Compound  System  Functional  Remark  Zn 1s binding energy shift without final-state effects, relative to the Zn average in the defect-free film [eV]  Initial-state ΔBE(Zn 1s) vs. the same atom without the defect [eV]
a-InGaZnO4 model prepared by cooling at 270 K/ps  Zn atom (bonded to 4 O; 3.94 Å from the defect) at an O vacancy (charge 0; the missing O was bonded to 2 Ga and 1 Zn; nearest metals Zn at 1.6 Å, Ga at 1.8 Å, Ga at 1.8 Å, Zn at 3.2 Å and In at 3.4 Å)  r2SCAN  not checked against measurements; a learned potential made the glass; with the core hole its sign may differ  0.06  0.17